Simulation summary

| Compound | Symmetry | System | Functional | Remark | Result |
|---|---|---|---|---|---|
| tetragonal Cu1 In1 Mg2 S4 | I-42m | (100)-oriented surface, thickness t = 8.4 Å | DFT-HSE06 | - | electron affinity (EA) 3.46 eV |
| tetragonal Ag1 Hf1 Pd14 | P4/mmm | neutral vacancy on the palladium sublattice (site 2 of 5), relative to the pure elements, supercell of 32 atoms | r2SCAN+SOC | - | formation energy E$_f$ 1.10 eV |
| TlFeF6 | R-3 | neutral Li interstitial, 32-atom cell | TASK | - | cell spin magnetic moment 19 Bohr magnetons; largest on-site spin moment 4.301 Bohr magnetons |
| triclinic Ga2 Mn1 S2 Se2 | P1 | neutral vacancy on the selenium sublattice (site 1 of 2), periodic cell with 35 atoms | DFT-PBEsol | - | cell spin magnetic moment 25 Bohr magnetons; largest on-site spin moment 4.141 Bohr magnetons |
| TiSn3SAsSe6 | Cm | close pair | r2SCAN+D3(BJ) | doubtful: it includes the strain energy of another functional's geometry | energy change ΔE on forming the pair from isolated defects -0.913 eV |
| rhombohedral As2 Pt1 Rb4 | R-3m | arsenic-site tellurium, 1-in-8 replacement | DFT-r2SCAN | - | DOS near E$_F$ (about ±0.4 eV) 0.684 states/eV per atom |
| trigonal Hf1 Ru3 Sc2 | P-3m1 | ruthenium-site copper (next to 1 Hf and 7 Sc), 1-in-18 replacement | DFT-PBEsol | - | DOS near E$_F$ (about ±0.4 eV) 0.573 states/eV per atom |
| monoclinic Hf2 Se8 V1 Zr1 | P2/m | neutral vacancy on the hafnium sublattice (site 1 of 2), periodic cell with 24 atoms | HSE06+D3(BJ) | - | cell spin magnetic moment 1.194 Bohr magnetons; largest on-site spin moment 1.361 Bohr magnetons |
| rhombohedral Cu2 Ni1 Sr1 | R-3m | (10-10)-oriented surface, thickness t = 3.6 Å | DFT-HSE06 | doubtful: it includes the strain energy of another functional's geometry | surface energy 1.15 J m-2 |
| antiperovskite Ca$_3$SnO | Pm-3m | tin-site bismuth, 1-in-8 replacement | DFT-PBEsol | doubtful | cell spin magnetic moment 0.240 Bohr magnetons; largest on-site spin moment 0.005 Bohr magnetons |
| Co3CuAl4 | P2/m | (110) surface, 11.5 Å film | DFT-r2SCAN | - | ⟨d$_{NN}$⟩ 2.388 Å; z$_{max}$ − z$_{min}$ of the slab's atomic positions 10.69 Å; minimum distance between any two atoms 2.267 Å |
| cubic Mn4 Nb1 W1 | F-43m | neutral antisite tungsten on the manganese sublattice, periodic cell with 24 atoms | DFT-r2SCAN | - | DOS near E$_F$ (about ±0.4 eV) 0.973 states/eV per atom; spin polarisation in the vicinity of the Fermi level 31.71 %; cell spin magnetic moment 24.29 Bohr magnetons; largest on-site spin moment 1.963 Bohr magnetons |
| D019 Ti$_3$In | - | indium-site calcium, 1-in-6 replacement | vdW-DF2 | doubtful: it includes the strain energy of another functional's geometry | ΔE$_{sub}$ 1.81 eV |
| trigonal Ga1 Sb1 Se2 Te1 | P3m1 | - | rev-vdW-DF2 | - | mean atomic volume 26.2 A^3/atom |
| Ta8Co | I4/mmm | (110) surface, 13.5 Å film | r2SCAN+rVV10 | doubtful: it includes the strain energy of another functional's geometry | surface energy 2.99 J m-2 |
| tetragonal Cu7 Ga1 Si2 | I4/mmm | (100)-oriented surface, thickness t = 5.9 Å | DFT-r2SCAN | - | computed band-gap energy 0.00 eV |